formula  space group  functional  result
Ta2WCN2  Cm  DFT-PBEsol  lowest zone-center optical phonon frequency (negative if imaginary) 175.1 1/cm
orthorhombic TaNbWC3  Fmm2  BEEF-vdW  average volume per atom 11.0 Å³/atom